Computed values

| formula | symmetry | case | theory | remark | result |
|---|---|---|---|---|---|
| silicon (Si) | Fd$\bar{3}$m, cubic | ordered alloy with Ge substituting for 1 of 2 Si atoms, neutral SiGe cell of symmetry F-43m, in tension along [111], other stresses relaxed | r2SCAN | - | d(Si–Ge) of the most stretched bond at tensile strain ε = 12.5% 2.655 Å; d(Si–Ge) of the most stretched bond at tensile strain ε = 15% 2.724 Å; d(Si–Ge) of the most stretched bond at tensile strain ε = 17.5% 2.799 Å; d(Si–Ge) of the most stretched bond at tensile strain ε = 20% 2.877 Å; d(Si–Ge) of the most stretched bond at tensile strain ε = 22.5% 2.972 Å |
| loss of F⁻ from gaseous SF$_{2}$Cl⁻ to give SFCl | - | - | ωB97M-V//ωB97X-D3(BJ) | not checked against measurements | ΔE$_{diss}$(0 K) 2.25 eV |
| (101) face of alpha-cristobalite SiO$_{2}$ carrying 4.9 hydroxyls per square nanometre as single silanols | - | Cl atom (in C10H10ClHf; bonded to Hf; accepting 2 H bonds from O) of the adsorbed product of the step O-H* + HfCp2Cl2 → O-Hf(C5H5)2Cl* + HCl, coverage 0.61 per nm² | r2SCAN+rVV10 | the product may have lower forms | d_Cl-Hf 2.47 Å; d$_{min}$(H···A) for H-bonds accepted from O 2.21 Å; height above the topmost non-hydrogen atom of the adsorbate-free surface 2.1 Å |
| incoming C atom adsorbed on Ir(211) with 3.7 O per nm² already on the surface | - | 1.09 nm² cell | rev-vdW-DF2 | - | net adsorbate charge (Bader partitioning of the electron density) -0.61 e; adsorption-induced work function change 0.07 eV; highest harmonic vibrational frequency of the adsorbate 597 cm⁻¹ |
| β-Si$_{3}$N$_{4}$(0001) surface with 6.0 OH/nm² and 6.0 NH/nm² | - | recoil ejection of NH from the surface, kick along the outward normal to the group NH as a whole, which has 2 N-Si bonds to the surface and whose N lies 1.35 Å below the highest atom, 1.50 nm² cell at 0 K | r2SCAN+rVV10 on r2SCAN geometries | not checked against measurements | neutral NH removal energy at frozen geometry 7.68 eV |
| sinoite (disilicon dinitride oxide) | - | selenium replacing nitrogen, in the growth that favours it most, with chemical potentials relative to the elements of -0.77 eV for Se and -2.3 eV for N | r2SCAN with HSE06 band edges | not converged with the cell's size; not checked against measurements | defect formation energy ΔH$_{D}$,q (q = +1, E$_{F}$ = E$_{V}$) 0.15 eV; defect formation energy ΔH$_{D}$,q (q = 0, E$_{F}$ = E$_{V}$) 5.19 eV; defect formation energy ΔH$_{D}$,q (q = -1, E$_{F}$ = E$_{V}$) 8.84 eV; defect formation energy ΔH$_{D}$,q (q = -2, E$_{F}$ = E$_{V}$) 14.70 eV; midgap formation energy 3.46 eV |
| Os2Al3 | I4/mmm | 0.2 at.% excess Os | r2SCAN + transition-state theory with r2SCAN vibrations | this method missed its lab check on diffusion in compounds; uses lower magnetic states in which it wasn't relaxed; a lower path may exist | activation energy for net-transport (non-tracer) diffusion of Al along the c axis at 300 °C 4.21 eV; log10 D_Al (cm²/s) at 100 °C, ∥ c, net transport, not tracer -57.7; log10 D_Al (cm²/s) at 300 °C, ∥ c, net transport, not tracer -37.8; log10 D_Al (cm²/s) at 400 °C, ∥ c, net transport, not tracer -32.4; pre-exponential factor of the net-transport (non-tracer) diffusion coefficient of Al along the c axis 0.1 cm²/s; activation volume ΔV* of the net-transport diffusion coefficient of Al along c (not the tracer coefficient) 1.02 atomic volumes |
| amorphous-phase CaMgSi$_{2}$O$_{6}$ | - | reaction Ca-O + H2O → Ca-OH + H-O of one molecule with one Ca-O bond, at one 2.27 Å bond picked as typical, with the attacked Ca bonded to 6 O, and the leaving O to 1 Si and 2 Ca at angles of 117° and 135° to the bond | r2SCAN on r2SCAN+rVV10 geometries | not checked against measurements; a learned potential made the glass; other bonds change too; the search is unsure in glasses with a metal | energy of the pre-reaction complex relative to the gas-phase molecule and the bare glass -0.52 eV |